DFT results

Formula  Space group  Case  Method  Remark  Surface energy [J/m^2]
Sr2YSbO6 (010) surface  P2_1/c  film thickness 5.9 Å  DFT (PBEsol)  -  1.22
Ba2Pt3Zn6 (10-10) surface  P-62m  film thickness 13.5 Å  HSE06 hybrid DFT  doubtful: it includes the strain energy of another functional's geometry  0.67